Computed values

According to r²SCAN, Sc6Ge5 (Ibam) has an interband contribution to ε2 at 0.5 eV of 33, an interband contribution to ε2 at 0.75 eV of 29, an interband contribution to ε2 at 1 eV of 32, an interband contribution to ε2 at 1.25 eV of 26, an interband contribution to ε2 at 1.5 eV of 22 and an interband contribution to ε2 at 2 eV of 22.
According to r²SCAN, Nb5Pd4Pt (P4/mmm) has an interband contribution to ε2 at 0.5 eV of 55, an interband contribution to ε2 at 0.75 eV of 43, an interband contribution to ε2 at 1 eV of 42, an interband contribution to ε2 at 1.25 eV of 44, an interband contribution to ε2 at 1.5 eV of 40 and an interband contribution to ε2 at 2 eV of 24.
According to r²SCAN, Pd5SnBi (P4/mmm) has an interband contribution to ε2 at 3 eV of 9.7 and an interband contribution to ε2 at 5 eV of 6.1.
According to r²SCAN, Ta2Cr3Ga (R-3m) has an interband contribution to ε2 at 3 eV of 19 and an interband contribution to ε2 at 5 eV of 10.
At the r²SCAN level, Cu5AgAu4 (P4/mmm) shows an interband contribution to ε2 at 0.5 eV of 26, an interband contribution to ε2 at 0.75 eV of 11, an interband contribution to ε2 at 1 eV of 4.3, an interband contribution to ε2 at 1.25 eV of 2.4, an interband contribution to ε2 at 1.5 eV of 1.6 and an interband contribution to ε2 at 2 eV of 6.2.
According to r²SCAN, La2Ir4ZnGe3 (P-4m2) has an interband contribution to ε2 at 0.5 eV of 38, an interband contribution to ε2 at 0.75 eV of 28, an interband contribution to ε2 at 1 eV of 26, an interband contribution to ε2 at 1.25 eV of 23, an interband contribution to ε2 at 1.5 eV of 25 and an interband contribution to ε2 at 2 eV of 21.
At the r²SCAN level, ordered ScHf0.25Zr0.75N2 (R-3m) shows an interband contribution to ε2 at 3 eV of 2.1 and an interband contribution to ε2 at 5 eV of 5.3.
At the r²SCAN level, Nb3Rh2Ir (P4/mmm) shows an interband contribution to ε2 at 3 eV of 22 and an interband contribution to ε2 at 5 eV of 15.
At the r²SCAN level, Au5ZnIn (Cmcm) shows an interband contribution to ε2 at 0.5 eV of 70, an interband contribution to ε2 at 0.75 eV of 37, an interband contribution to ε2 at 1 eV of 29, an interband contribution to ε2 at 1.25 eV of 30, an interband contribution to ε2 at 1.5 eV of 29 and an interband contribution to ε2 at 2 eV of 17.
According to r²SCAN, BaPdSi2 (Cmcm) has an interband contribution to ε2 at 3 eV of 9.4 and an interband contribution to ε2 at 5 eV of 7.0.
According to r²SCAN, LaAgZn2 (Pnma) has an interband contribution to ε2 at 0.5 eV of 96, an interband contribution to ε2 at 0.75 eV of 69, an interband contribution to ε2 at 1 eV of 38, an interband contribution to ε2 at 1.25 eV of 23, an interband contribution to ε2 at 1.5 eV of 20 and an interband contribution to ε2 at 2 eV of 20.
At the r²SCAN level, Sc2Zr2Ir3 (R-3m) shows an interband contribution to ε2 at 0.5 eV of 8.1, an interband contribution to ε2 at 0.75 eV of 9.7, an interband contribution to ε2 at 1 eV of 12, an interband contribution to ε2 at 1.25 eV of 16, an interband contribution to ε2 at 1.5 eV of 21 and an interband contribution to ε2 at 2 eV of 22.
At the r²SCAN level, Nb4AlC2As (P-6m2) shows an interband contribution to ε2 at 3 eV of 18 and an interband contribution to ε2 at 5 eV of 9.3.
At the r²SCAN level, Mg2WIr5B2 (P4/mbm) shows an interband contribution to ε2 at 3 eV of 18 and an interband contribution to ε2 at 5 eV of 12.
According to r²SCAN, ZrNbMn2 (P4/mmm) has an interband contribution to ε2 at 3 eV of 14 and an interband contribution to ε2 at 5 eV of 11.
According to r²SCAN, Zr2CuAs (Amm2) has an interband contribution to ε2 at 0.5 eV of 26, an interband contribution to ε2 at 0.75 eV of 21, an interband contribution to ε2 at 1 eV of 21, an interband contribution to ε2 at 1.25 eV of 14, an interband contribution to ε2 at 1.5 eV of 15 and an interband contribution to ε2 at 2 eV of 15.
At the r²SCAN level, TiCoRhGa (F-43m) shows an interband contribution to ε2 at 3 eV of 27 and an interband contribution to ε2 at 5 eV of 9.8.
According to r²SCAN, CaThRh4 (F-43m) has an interband contribution to ε2 at 3 eV of 14 and an interband contribution to ε2 at 5 eV of 10.
According to r²SCAN, ScZn2 (P6_3/mmc) has an interband contribution to ε2 at 0.5 eV of 91, an interband contribution to ε2 at 0.75 eV of 51, an interband contribution to ε2 at 1 eV of 35, an interband contribution to ε2 at 1.25 eV of 38, an interband contribution to ε2 at 1.5 eV of 23 and an interband contribution to ε2 at 2 eV of 14.
At the r²SCAN level, ordered In0.2Ga0.4Al0.4 (C2/m) shows an interband contribution to ε2 at 0.5 eV of 61, an interband contribution to ε2 at 0.75 eV of 63, an interband contribution to ε2 at 1 eV of 69, an interband contribution to ε2 at 1.25 eV of 64, an interband contribution to ε2 at 1.5 eV of 60 and an interband contribution to ε2 at 2 eV of 49.
At the r²SCAN level, Y12Cu5Al (Immm) shows an interband contribution to ε2 at 0.5 eV of 76, an interband contribution to ε2 at 0.75 eV of 53, an interband contribution to ε2 at 1 eV of 36, an interband contribution to ε2 at 1.25 eV of 32, an interband contribution to ε2 at 1.5 eV of 24 and an interband contribution to ε2 at 2 eV of 15.
According to r²SCAN, La5Pd5Zn2 (C2/m) has an interband contribution to ε2 at 3 eV of 11 and an interband contribution to ε2 at 5 eV of 6.3.
At the r²SCAN level, LaCu2Ge2 (P4/nmm) shows an interband contribution to ε2 at 0.5 eV of 65, an interband contribution to ε2 at 0.75 eV of 36, an interband contribution to ε2 at 1 eV of 22, an interband contribution to ε2 at 1.25 eV of 17, an interband contribution to ε2 at 1.5 eV of 13 and an interband contribution to ε2 at 2 eV of 17.
At the r²SCAN level, NiAu6Zn2 (C2/m) shows an interband contribution to ε2 at 3 eV of 7.5 and an interband contribution to ε2 at 5 eV of 5.2.
At the r²SCAN level, CaPdGa5 (P4/mmm) shows an interband contribution to ε2 at 0.5 eV of 66, an interband contribution to ε2 at 0.75 eV of 48, an interband contribution to ε2 at 1 eV of 47, an interband contribution to ε2 at 1.25 eV of 42, an interband contribution to ε2 at 1.5 eV of 39 and an interband contribution to ε2 at 2 eV of 28.
At the r²SCAN level, ZrRhZn4 (F-43m) shows an interband contribution to ε2 at 0.5 eV of 15, an interband contribution to ε2 at 0.75 eV of 16, an interband contribution to ε2 at 1 eV of 15, an interband contribution to ε2 at 1.25 eV of 18, an interband contribution to ε2 at 1.5 eV of 22 and an interband contribution to ε2 at 2 eV of 32.
According to r²SCAN, Ag12TeO7 (R-3) has an interband contribution to ε2 at 0.5 eV of 22, an interband contribution to ε2 at 0.75 eV of 9.7, an interband contribution to ε2 at 1 eV of 11, an interband contribution to ε2 at 1.25 eV of 8.5, an interband contribution to ε2 at 1.5 eV of 6.4 and an interband contribution to ε2 at 2 eV of 5.8.
At the r²SCAN level, Y2NiPd (P2_1/m) shows an interband contribution to ε2 at 3 eV of 9.9 and an interband contribution to ε2 at 5 eV of 6.2.
According to r²SCAN, Sc7Pd2TeSe (Imm2) has an interband contribution to ε2 at 0.5 eV of 48, an interband contribution to ε2 at 0.75 eV of 33, an interband contribution to ε2 at 1 eV of 28, an interband contribution to ε2 at 1.25 eV of 24, an interband contribution to ε2 at 1.5 eV of 20 and an interband contribution to ε2 at 2 eV of 11.
According to r²SCAN, BaTa2Nb2O6 (P4/mmm) has an interband contribution to ε2 at 3 eV of 8.2 and an interband contribution to ε2 at 5 eV of 4.1.
At the r²SCAN level, Ca3Si (Pnma) shows an interband contribution to ε2 at 3 eV of 7.0 and an interband contribution to ε2 at 5 eV of 4.2.
At the r²SCAN level, Zr6RhPt (I4/mmm) shows an interband contribution to ε2 at 3 eV of 12 and an interband contribution to ε2 at 5 eV of 9.5.